Computed values

r2SCAN+D3(BJ) gives V2Sn3S7Se3 (space group P3m1) a heat of formation of -0.7 eV atom⁻¹.